Relaxed structures from a DFT study of B on C's site next to P on Si's site in SiC (P63mc); 4H polytype, on the quasi-cubic site of C and the quasi-cubic site of Si

They can include metastable forms, forms that only their symmetry keeps from distorting, and reference structures, such as a clean host or a free molecule. Many lattices were held, and may come from another functional. Learned potentials proposed many of the starting structures, and made any amorphous part.

A supercell with the defect (1 B, 79 C, 1 P and 79 Si atoms, charge +1, net moment 1 μB), relaxed in HSE06:
160
Lattice="-6.1558 10.6622 0 7.6948 -2.6655 -10.0772 -12.3116 -5.3311 0" pbc="T T T"
Si -3.086 -5.328 -10.075
Si 4.611 -2.679 -10.071
Si -7.692 2.655 -10.073
Si 1.539 2.668 -10.076
Si -0.015 5.336 -10.07
B -10.802 2.639 -8.271
C -6.159 -5.342 -8.193
C -3.058 -5.315 -8.187
C -7.698 -2.668 -8.193
C -4.614 -2.668 -8.189
C -1.537 -2.66 -8.191
C 1.527 -2.663 -8.191
C 4.575 -2.668 -8.188
C -9.24 0.003 -8.191
C -6.152 0.001 -8.188
C -3.077 -0.002 -8.19
C 0.002 0.003 -8.19
C 3.078 0.002 -8.188
C -7.658 2.673 -8.186
C -4.605 2.666 -8.189
C -1.541 2.658 -8.191
C 1.54 2.671 -8.187
C -6.15 5.335 -8.188
C -3.083 5.33 -8.188
C -0.022 5.307 -8.187
Si -0.003 -3.551 -7.559
Si -3.068 -3.538 -7.555
Si -4.612 -0.889 -7.557
Si -1.537 -0.885 -7.563
Si 1.536 -0.889 -7.562
Si 4.606 -0.897 -7.552
Si -6.129 1.778 -7.553
Si -3.073 1.773 -7.56
Si -0.001 1.779 -7.562
Si 3.072 1.777 -7.556
Si -4.616 4.441 -7.557
Si -1.553 4.429 -7.557
Si 1.528 4.447 -7.552
Si -7.677 4.45 -7.55
Si -3.103 7.105 -7.557
Si -4.582 -6.155 -7.515
Si -6.148 -3.544 -7.549
Si -7.68 -0.886 -7.548
Si -9.156 1.784 -7.52
Si -0.065 7.082 -7.543
C -7.697 -6.223 -5.66
C -9.237 -3.554 -5.663
C -6.157 -3.556 -5.662
C -3.079 -3.555 -5.662
C -10.776 -0.884 -5.66
C -7.695 -0.888 -5.661
C -4.619 -0.891 -5.664
C -1.541 -0.889 -5.668
C 1.537 -0.889 -5.667
C -6.153 1.776 -5.661
C -3.079 1.775 -5.664
C -0.002 1.779 -5.667
C -7.693 4.443 -5.658
C -4.619 4.441 -5.662
C -1.544 4.44 -5.661
C -6.159 7.108 -5.663
C -3.085 7.106 -5.661
C -12.327 1.772 -5.647
C -9.221 1.778 -5.646
C -10.768 4.452 -5.646
Si -0.001 0.002 -5.058
Si -6.164 -5.331 -5.031
Si -7.699 -2.667 -5.038
Si -4.617 -2.666 -5.037
Si -1.539 -2.664 -5.044
Si -9.235 -0.004 -5.032
Si -6.153 0.001 -5.036
Si -3.079 -0.001 -5.046
Si 3.075 0 -5.044
Si -10.78 2.66 -5.04
Si -7.684 2.67 -5.026
Si -4.614 2.667 -5.039
Si -1.541 2.665 -5.045
Si 1.536 2.668 -5.045
Si -9.224 5.335 -5.027
Si -6.153 5.333 -5.038
Si -3.081 5.33 -5.038
Si -0.008 5.329 -5.033
Si -4.62 7.997 -5.044
Si -1.548 7.994 -5.031
C -9.234 -5.331 -3.152
C -10.773 -2.665 -3.152
C -7.695 -2.665 -3.15
C -3.079 -0.001 -3.154
C 0 0.001 -3.167
C -10.773 2.666 -3.151
C -1.539 2.666 -3.151
C -7.697 7.998 -3.152
C -4.617 7.998 -3.15
C -4.618 -2.666 -3.149
C -12.313 -0.002 -3.145
C -9.233 -0.001 -3.146
C -6.155 0 -3.149
C -13.854 2.666 -3.144
C -7.691 2.667 -3.142
C -4.616 2.666 -3.149
C -12.314 5.331 -3.146
C -9.231 5.333 -3.143
C -6.154 5.333 -3.148
C -3.078 5.331 -3.147
Si -10.774 -4.443 -2.552
Si -1.538 0.887 -2.554
Si -6.157 8.889 -2.553
Si -7.695 -4.44 -2.521
Si -12.311 -1.776 -2.523
Si -9.232 -1.778 -2.522
Si -6.155 -1.776 -2.52
Si -3.08 -1.777 -2.523
Si -13.85 0.889 -2.519
Si -10.772 0.889 -2.519
Si -7.692 0.889 -2.519
Si -4.616 0.891 -2.523
Si -15.389 3.556 -2.521
Si -12.312 3.554 -2.518
Si -9.232 3.555 -2.518
Si -6.152 3.557 -2.517
Si -3.078 3.554 -2.523
Si -10.772 6.221 -2.519
Si -7.691 6.222 -2.52
Si -4.617 6.221 -2.523
C -10.816 -4.469 -0.639
C -12.309 -1.778 -0.624
C -9.239 -1.79 -0.625
C -6.157 -1.777 -0.625
C -13.849 0.888 -0.622
C -10.77 0.889 -0.624
C -7.692 0.887 -0.624
C -4.604 0.891 -0.626
C -1.498 0.862 -0.641
C -3.07 3.545 -0.625
C -15.387 3.556 -0.623
C -12.31 3.554 -0.623
C -9.23 3.558 -0.624
C -6.151 3.557 -0.621
C -13.862 6.221 -0.625
C -10.775 6.22 -0.624
C -7.686 6.233 -0.624
C -4.62 6.231 -0.624
C -9.237 8.885 -0.625
C -6.157 8.934 -0.64
P -0.002 -0.001 -0.058
Si -13.839 -2.664 -0.003
Si -7.695 -2.666 0
Si -12.309 0.003 -0.003
Si -9.234 -0.003 -0.003
Si -6.154 -0.002 -0.002
Si -16.919 2.674 -0.001
Si -13.845 2.664 -0.002
Si -10.77 2.667 -0.002
Si -7.693 2.665 -0.002
Si -4.615 2.665 0
Si -12.314 5.329 -0.002
Si -9.234 5.334 -0.002
Si -3.075 5.331 -0.007
Si -10.779 7.994 0
